DFT results

Crystal  Space group  System  Functional  Remark  Substitution energy [eV]
Ge2SiC  P-4m2  Sb substituting for Ge, 1 in 16  rev-vdW-DF2  doubtful: it includes the strain energy of another functional's geometry  1.07